Calculated properties

the aqueous cleavage of the Ti-O bond of Ti(OH)F2-OTi(OH)3 (a cluster model of TiO2) by HCl, 3 further explicit waters, etchant at 1 mol/L, its parts already together, an alternative to the lowest path found, a path on which the metal first binds the new group
functional: PBE0-D3(BJ)/SMD//B3LYP-D4
remark: this method missed its lab check; the metal has fewer neighbors than in many solids, so may react far more easily than its film; the metal may hold too few waters; ωB97M-V's barriers on metals are below measured ones; forms with a further bridge, which can be much lower, were left out
Gibbs energy barrier at 25 °C (largest rise from the reactants or any minimum reached first): 60.2 kJ/mol

Ge-H bond breaking of GeH₂(GeH₃)-H, modeling germanium, by water with the help of H₃PO₄ in aqueous medium, 3 additional explicit water molecules, 1 M etchant, direct pathway without adduct formation
functional: PBE0-D3(BJ)/SMD//B3LYP-D4
remark: this method missed its lab check; ωB97M-V's barriers for Ge and SiGe are far above those from measured etch rates
Gibbs energy barrier at 25 °C (largest rise from the reactants or any minimum reached first): 146.7 kJ/mol
log10 of the Eyring rate per bond in s⁻¹ (25 °C, 1 mol/L of etchant): -12.9

In silicate In-O scission by HF₂⁻ (In(OH)₂(H₂O)-OSi(OH)₃ cluster, aqueous phase), microsolvated by 3 additional H2O, etchant at 1 M, associative route (new group binds the metal first), not the lowest identified
functional: LC-ωPBE-D3(BJ)/SMD//B3LYP-D4
remark: this method missed its lab check; the metal has fewer neighbors than in many solids, so may react far more easily than its film; the metal may hold too few waters; ωB97M-V's barriers on metals are below measured ones; forms with a further bridge, which can be much lower, were left out
Gibbs energy barrier at 25 °C (largest rise from the reactants or any minimum reached first): 37.0 kJ/mol

aqueous oxidation of the Si-Sb bond of SiH2(OH)-SbH2 (a cluster model of antimony-doped silicon) by peracetic acid, 1 M etchant, 3 extra explicit solvent waters, competing path to the lowest found, oxidation in multiple steps
functional: LC-ωPBE-D3(BJ)/SMD//B3LYP-D4
remark: this method missed its lab check
Gibbs energy barrier at 25 °C (largest rise from the reactants or any minimum reached first): 105.4 kJ/mol

Si(OH)₃-NH₂ + H₃PO₄ reaction in water (Si–N bond breaking, silicon nitride cluster model), no additional explicit waters, 1 M etchant, associative pathway
functional: r2SCAN-D4/SMD//B3LYP-D4
remark: this method missed its lab check; ωB97M-V's Si-N barriers are far below those from measured etch rates
Gibbs energy barrier at 25 °C (largest rise from the reactants or any minimum reached first): 23.6 kJ/mol
log10 of the Eyring rate per bond in s⁻¹ (25 °C, 1 mol/L of etchant): 8.7

TiF₃-NH₂ + HF reaction in water (Ti–N cleavage, cluster model of an oxidized Ti nitride surface), 3 additional explicit H₂O, etchant at 1 mol L⁻¹, path starting with binding of the new group at the metal center
functional: ωB97M-V/C-PCM//B3LYP-D4
remark: this method missed its lab check; the metal has fewer neighbors than in many solids, so may react far more easily than its film; the metal may hold too few waters; ωB97M-V's barriers on metals are below measured ones
Gibbs energy barrier at 25 °C (largest rise from the reactants or any minimum reached first): 64.7 kJ/mol
log10 of the Eyring rate per bond in s⁻¹ (25 °C, 1 mol/L of etchant): 1.5

H₃O⁺-mediated Si–N bond hydrolysis in SiF₃–NHBH₂ (SiBN cluster model) in aqueous solution, 3 additional explicit water molecules, 1 M etchant, associative mechanism
functional: LC-ωPBE-D3(BJ)/SMD//B3LYP-D4
remark: this method missed its lab check; probably too high, as the hydronium must stay beside the bond; ωB97M-V's Si-N barriers are far below those from measured etch rates
Gibbs energy barrier at 25 °C (largest rise from the reactants or any minimum reached first): 92.8 kJ/mol
log10 of the Eyring rate per bond in s⁻¹ (25 °C, 1 mol/L of etchant): -3.5

aqueous cleavage of the Si-C bond of SiH-CH2 at a corner of the cage Si4(CH2)6, whose other corners bear H (a cluster model of SiC) by acid hydrolysis with H3O⁺, dissociative reaction path, 1 M etchant, 3 added explicit waters
functional: r2SCAN-D4/SMD//B3LYP-D4
remark: this method missed its lab check; probably too high, as the hydronium must stay beside the bond
Gibbs energy barrier at 25 °C (largest rise from the reactants or any minimum reached first): 171.6 kJ/mol
log10 of the Eyring rate per bond in s⁻¹ (25 °C, 1 mol/L of etchant): -17.3